formula	space group	case	theory	remark	result
tantalum palladium nickel telluride TaPdNiTe₃	-	2D form	r2SCAN	-	work function 4.7 eV
Mg₄Nb₄Fe₃RuNi₄	No. 215	-	PET-OMat-S (machine-learned potential)	-	volume 14 Å³/atom
cesium rubidium sodium arsenide Cs₃RbNa₂As₂	No. 156	(112̄0) facet, 13.5 Å thick layer	MS-B86bl	doubtful: it includes the strain energy of another functional's geometry	surface energy 0.2 J/m2
cerium iron boride Ce₅Fe₂B₆	No. 166	neutral Ce monovacancy (V_Ce) (14-fold site), 52-atom host supercell, chemical potentials taken from the elemental phases	r2SCAN+rVV10	doubtful: this method may have relaxed the cell to another structure than the given one	formation energy 2.5 eV
magnesium indium selenide MgIn₂Se₄	No. 82	Te substitutional on Se (Te_Se), site fraction 1/20	HISS	-	calculated widest gap near the Fermi level 2.600 eV; calculated gap between filled and empty levels 2.600 eV
Zn4SeTe2S	Cm	-	PBEsol	doubtful	mean electronic relative permittivity 8.008; long-wavelength refractive index (mean over directions) 2.830
hafnium tantalum niobium carbide HfTa₂NbC₄	No. 160	(112̄0) facet, 4.8 Å thick layer	HSE06	-	work function 3.9 eV
Sr3Pt4Zn4	I-42m	neutral Sr vacancy, 33-atom cell	HSEsol	-	density of states within about 0.4 eV of the Fermi level 0.301 states/eV per atom
titanium zinc silicide Ti₂Zn₅Si	No. 55	-	r2SCAN	-	lowest optical phonon at the zone centre (negative if imaginary) 85.89 cm⁻¹
Mn-Al compound MnAl₃	-	slab cut parallel to the (100) plane, around 9 Å in thickness	PBEsol+DMFT	-	calculated band gap 0.0 eV
Ag₂HgSiS₃Te	No. 8	-	PBEsol	without LO-TO splitting	highest zone-center phonon frequency 494 cm-1
ZrTiSe2Te2	P3m1	neutral Te-on-Se antisite (next to 3 Zr), 24-atom cell	TASK	-	density of states within about 0.4 eV of the Fermi level 0.286 states/eV per atom
Ga₅AlN₃Sb₃	No. 8	(010) facet, 11.1 Å thick layer	HSE06	-	mean distance to the nearest neighbour 2.090 Å; distance between the film's outermost nuclei 10.79 Å; shortest distance between two atoms 1.855 Å
Ruddlesden-Popper Rb₃Cd₂Cl₇	-	(001) facet, 13.1 Å thick layer	vdW-DF3-opt1	-	ionization energy 6.1 eV
Y3PSbAs	C2/m	-	BEEF-vdW	doubtful: it includes the strain energy of another functional's geometry	energy of mixing from Y3PSb2 and Y3PAs2 in the P-3m1 structure 22.61 meV/atom
scandium indium aluminum nitride Sc₂InAlN₄	No. 123	(110) facet, 6.7 Å thick layer	r2SCAN	-	surface energy 1.0 J/m2